Mg<sub>4</sub>RhCu (I422), (101) slab, Mg termination above Rh; r2SCAN meta-GGA; workfunction: 3.74 eV
Ba2BiInS5 (Cmc21), S vacancy, site 4a at 0 0.5 0.91; r2SCAN+rVV10 with HSE06 band edges (remark: further charges may be stable); ε(0/2+) − E<sub>v</sub>: 1.03 eV; E<sub>c</sub> − ε(0/2+): 1.24 eV
AgCu3O2 (R-3m), Cl on O's site; r2SCAN with HSE06 band edges (remark: further charges may be stable); ε(0/+) − E<sub>v</sub>: 1.07 eV; E<sub>c</sub> − ε(0/+): 0.88 eV
LaNiO<sub>3</sub> (Pnma), (010) slab, half a layer of O termination above LaO; r2SCAN meta-GGA; workfunction: 5.05 eV
Cs<sub>2</sub>Mn<sub>3</sub>Te<sub>4</sub> (Ibam), (001) slab, half a layer of Cs termination above 2 Te, from the bulk band edges; HSE06 hybrid DFT; EA: 0.08 eV
B4 zinc(II) oxide, Cu substituting for Zn next to the Li interstitial; r2SCAN meta-GGA; E<sub>b</sub> (Cu<sub>Zn</sub> (q = 0) + Li<sub>i</sub> (q = +1) ⇌ (Cu<sub>Zn</sub>–Li<sub>i</sub>) (q = +1), > 0 is attractive): 0.23 eV
wurtzite beryllium telluride, Cu substituting for Be; r2SCAN with HSE06 band edges (remark: further charges may be stable); number of unpaired spins in charge state 0: 1; number of unpaired spins in charge state -1: 0.00
Rb<sub>8</sub>ZrMo<sub>6</sub>O<sub>24</sub> (C2/m), (010) slab, 2 O termination above Rb<sub>2</sub>O<sub>2</sub>, from the bulk band edges; r2SCAN meta-GGA; EA: 2.83 eV
Rb<sub>4</sub>CdBr<sub>6</sub> (R-3c), (11-20) slab, 2 Rb termination above 2 Br; r2SCAN+rVV10; mean in-plane tensile surface stress: 0.1 N/m
Sr<sub>2</sub>Ca(BO<sub>3</sub>)<sub>2</sub> (C2/m), (20-1) slab, O termination above B; r2SCAN meta-GGA; surface formation energy: 0.81 J m-2
Cs<sub>2</sub>Ac<sub>2</sub>ZrSe<sub>6</sub> (C2/m), Zr-on-Ac antisite defect; r2SCAN+rVV10 with HSE06 band edges (remark: further charges may be stable); ε(0/+) − E<sub>v</sub>: 2.20 eV; E<sub>c</sub> − ε(0/+): 0.48 eV
Mg4PdAu3 (R-3m), (01-18) surface, ending in Mg4PdAu3 over Mg4PdAu3; r2SCAN meta-GGA; surface formation energy: 1.00 J m-2